Within HSE12, CsLi2Sb (space group R-3m) is found to have a lowest zone-center optical phonon frequency (negative if imaginary) of 33.83 1/cm.
Within Hartree-Fock, Ga2S2Se (space group Cc) (-2% biaxial strain in the (001) plane) is found to have a lowest zone-center optical phonon frequency (negative if imaginary) of 73.72 1/cm.
Within DFT-PBEsol, CoSb3 skutterudite is found to have a lowest zone-center optical phonon frequency (negative if imaginary) of 78.57 1/cm, an isotropic average of the lattice thermal conductivity tensor at room temperature of 11.38 W/m-K and a Tr(κL)/3 at room temperature with zero isotopic mass variance of 11.51 W/m-K. When it is measured, the thermal conductivity is 5 W/(m K) (skutterudite, 300 K).
Within DFT-PBEsol, CGeSi3 (space group R3m) is found to have a lowest zone-center optical phonon frequency (negative if imaginary) of 55.98 1/cm.
Within DFT-PBEsol, Ag2GaAl2 (space group P-3m1) is found to have a lowest zone-center optical phonon frequency (negative if imaginary) of 65.34 1/cm.
Ti2GaP (space group R-3m) was studied in hybrid DFT (HSE06), where its lowest zone-center optical phonon frequency (negative if imaginary) equals 163.0 1/cm.
AlNbO4 (space group P21/c) was studied in DFT-PBEsol, where its lowest zone-center optical phonon frequency (negative if imaginary) equals -69.25 1/cm, its average ε∞ equals 5.384 and its zero-frequency electronic refractive index (directional average) equals 2.320.
ZnAlAsS (space group R3m) was studied in PET-OMat-S (machine-learned potential), where its lowest zone-center optical phonon frequency (negative if imaginary) equals 69.43 1/cm.
HfThCl8 (space group I-4m2) (+0.5% isotropic strain within the (110) plane) was studied in DFT (r2SCAN), where its lowest zone-center optical phonon frequency (negative if imaginary) equals 34.38 1/cm, its average ε∞ equals 3.809 and its zero-frequency electronic refractive index (directional average) equals 1.952.
ordered In0.125Ga0.375Al0.5Sb (space group R3m) was studied in DFT-PBEsol, where its lowest zone-center optical phonon frequency (negative if imaginary) equals 22.61 1/cm, its isotropic average of the lattice thermal conductivity tensor at room temperature equals 13.22 W/m-K, its basal-plane (⊥ c) lattice thermal conductivity at room temperature equals 15.04 W/m-K and its Tr(κL)/3 at room temperature with zero isotopic mass variance equals 13.38 W/m-K.
Within DFT-PBEsol, Be3HgTe4 (space group P-43m) (biaxially strained by +3% in the (110) plane, cell otherwise fixed) is found to have a lowest zone-center optical phonon frequency (negative if imaginary) of 51.66 1/cm.
LaLi5F8 (space group I-4m2) was studied in DFT (r2SCAN), where its lowest zone-center optical phonon frequency (negative if imaginary) equals -46.31 1/cm.
Within PET-OMAD-S (machine-learned potential), Cu2InGaSe2Te2 (space group C2) (-3% biaxial strain in the (001) plane) is found to have a lowest zone-center optical phonon frequency (negative if imaginary) of 44.51 1/cm.
HfPtPdAg (space group I-4m2) was studied in PET-OMAD-S (machine-learned potential), where its lowest zone-center optical phonon frequency (negative if imaginary) equals 111.0 1/cm.
Within DFT-PBEsol, ordered Cd0.75Zn0.25Se (space group I-42m) is found to have a lowest zone-center optical phonon frequency (negative if imaginary) of 44.69 1/cm.
Cu2SnO3 (space group Imm2) was studied in PET-MAD-S 1.6 (machine-learned potential), where its lowest zone-center optical phonon frequency (negative if imaginary) equals -37.48 1/cm.
TiRhGe (space group P-62m) was studied in DFT-PBEsol, where its lowest zone-center optical phonon frequency (negative if imaginary) equals -35.02 1/cm.
antiferroelectric KCN was studied in DFT-PBEsol, where its lowest zone-center optical phonon frequency (negative if imaginary) equals 54.43 1/cm, its average ε∞ equals 2.116 and its zero-frequency electronic refractive index (directional average) equals 1.454. As measured, KCN (cubic, Fm-3m) has a refractive index of 1.41 (at 589 nm).
orthorhombic LaGaO3 (space group Pnma) (+1.2% shear strain between [100] and [010]) was studied in DFT (r2SCAN), where its lowest zone-center optical phonon frequency (negative if imaginary) equals 60.58 1/cm, its average ε∞ equals 4.633 and its zero-frequency electronic refractive index (directional average) equals 2.152.
In4Al2P3Sb3 (space group P3m1) was studied in DFT-PBEsol, where its lowest zone-center optical phonon frequency (negative if imaginary) equals 26.13 1/cm.
Within hybrid DFT (HSE06), ordered ScSe0.5S0.5 (space group R-3m) is found to have a lowest zone-center optical phonon frequency (negative if imaginary) of 162.8 1/cm.
Within hybrid DFT (HSE06), HgCd5S3Se3 (space group P3m1) is found to have a lowest zone-center optical phonon frequency (negative if imaginary) of 21.17 1/cm.
Within DFT (LDA), TaCuSn (space group P63/mmc) is found to have a lowest zone-center optical phonon frequency (negative if imaginary) of 69.08 1/cm.
Na3H2F (space group I4/mmm) was studied in hybrid DFT (HSE06), where its lowest zone-center optical phonon frequency (negative if imaginary) equals 128.2 1/cm.